First-principles data

We ran optB88-vdW//r2SCAN+rVV10 on tetrakis(dimethylamido)hafnium adsorbed on a full inhibitor layer of pentanenitrile (bound by BuCN → C5H8N* + ½ H2; 2.7 per nm²), less one molecule per cell, on clean (110) surface of tungsten (1.48 nm² cell) (remark: not checked against measurements; its electronic state is in doubt) and found that its molecular adsorption energy, E(surface + molecule) − E(surface) − E(molecule) is -1.19 eV.